{"formula": "amorphous InGaZnO4", "case": "O atom (neighbours Ga at 1.83 Å (which has 4 O), Zn at 2.02 Å (5 O), In at 2.06 Å (5 O)), defect-free, quenched sample 5, 1 eV broadening, energy scale calibrated to ZnO's measured peak", "xc": "r²SCAN with half a core hole", "remark": "not checked against measurements; a learned potential made the glass", "O K-edge absorption cross section at the 1st of 2 peaks [Mb]": 0.67, "peak absorption cross section at the oxygen K edge (2nd peak out of 2) [Mb]": 1.05}
{"formula": "CF2 on trimethylsilylated α-cristobalite SiO2(101) (2.4 OSiMe3 and 2.4 OH per nm²)", "case": "molecularly adsorbed at 0.61 per nm²", "xc": "HSE06-D3//r²SCAN+rVV10", "remark": "not checked against measurements; one of several forms of this termination; at best metastable, as a reacted form is lower in r2SCAN+rVV10", "adsorption energy (negative if bound) [eV]": -0.35}